First-principles data

RbAg6Cl12 (R-3) by r2SCAN+rVV10 => mass per unit volume 4.19 g/cm³, energy relative to competing phases 19 meV per atom, E$_{coh}$ per atom 2.66 eV per atom, total DOS at the Fermi energy 0.53 per eV per atom
Na$_2$Zr$_7$N$_{10}$ (#12) by DFT-r2SCAN => mass per unit volume 5.35 g/cm³, energy relative to competing phases 75 meV per atom, E$_{coh}$ per atom 6.33 eV per atom
gadolinium pyrosilicate (Gd$_2$Si$_2$O$_7$) (#14) by DFT-r2SCAN => mass per unit volume 6.14 g/cm³, energy relative to competing phases 12 meV per atom, E$_{coh}$ per atom 6.82 eV per atom [measured: Gd2Si2O7 (phase not stated): density = 5.34 g/cm³]
Nb$_5$Se$_2$S$_2$ (#86) by DFT-r2SCAN => mass per unit volume 6.99 g/cm³, energy relative to competing phases 27 meV per atom, E$_{coh}$ per atom 5.70 eV per atom, total DOS at the Fermi energy 0.58 per eV per atom
SnV2I6 (R3m) by r2SCAN+rVV10 => mass per unit volume 5.18 g/cm³, energy relative to competing phases 22 meV per atom, E$_{coh}$ per atom 3.17 eV per atom
CuTi$_8$Sn$_7$F$_{48}$ (#83) by DFT-r2SCAN => mass per unit volume 3.20 g/cm³, energy relative to competing phases 49 meV per atom, E$_{coh}$ per atom 4.79 eV per atom
LiAgIn$_2$Se$_4$ (#10) by r2SCAN+rVV10 => mass per unit volume 6.27 g/cm³, energy relative to competing phases 31 meV per atom, E$_{coh}$ per atom 3.34 eV per atom
strontium dicarbide (SrC$_2$) (#152) by DFT-r2SCAN => mass per unit volume 3.22 g/cm³, energy relative to competing phases 12 meV per atom, E$_{coh}$ per atom 5.81 eV per atom [measured: SrC2 (tetragonal, I4/mmm): density = 3.2 g/cm³]
LuTi$_5$Pt$_5$AuGe$_6$ (#160) by DFT-r2SCAN => mass per unit volume 10.49 g/cm³, energy relative to competing phases 64 meV per atom, E$_{coh}$ per atom 5.49 eV per atom, total DOS at the Fermi energy 0.11 per eV per atom
Rh$_2$Au$_2$Zn$_3$ (#139) by DFT-r2SCAN => mass per unit volume 12.98 g/cm³, energy relative to competing phases 18 meV per atom, E$_{coh}$ per atom 3.49 eV per atom, total DOS at the Fermi energy 0.28 per eV per atom
In2Al4O9 (P-3c1) by DFT-r2SCAN => mass per unit volume 5.42 g/cm³, energy relative to competing phases 79 meV per atom, E$_{coh}$ per atom 5.73 eV per atom
Ba$_2$TaP$_3$ (#62) by DFT-r2SCAN => mass per unit volume 5.08 g/cm³, E$_{coh}$ per atom 4.84 eV per atom
Li$_6$La$_2$Al$_6$Ti$_2$O$_{19}$ (#148) by r2SCAN+U => mass per unit volume 4.30 g/cm³, energy relative to competing phases 212 meV per atom
Pd$_2$PtAl$_6$ (#140) by DFT-r2SCAN => mass per unit volume 6.59 g/cm³, energy relative to competing phases 187 meV per atom, E$_{coh}$ per atom 4.52 eV per atom, total DOS at the Fermi energy 0.36 per eV per atom
lanthanum arsenate (LaAsO$_4$) (#88) by DFT-r2SCAN => mass per unit volume 5.77 g/cm³, energy relative to competing phases 8 meV per atom, E$_{coh}$ per atom 5.60 eV per atom
BaZr$_6$Sn (#63) by DFT-r2SCAN => mass per unit volume 6.13 g/cm³, energy relative to competing phases 91 meV per atom, E$_{coh}$ per atom 5.09 eV per atom, total DOS at the Fermi energy 1.08 per eV per atom